Simulation summary

- α-cristobalite SiO2(101) with 4.9 single silanols per nm², band of the antisymmetric C-H stretch of CH3 bonded to Si (6 modes per cell) at the reacting site before the step O-SiMe3* + AlMe3 → O-AlMe2* + SiMe4 (earlier: SiMe3(NMe2) binds at O-H and loses NMe2 as HNMe2), 1.6 nm² cell: rev-vdW-DF2 mean length of the stretching bonds 1.103 Å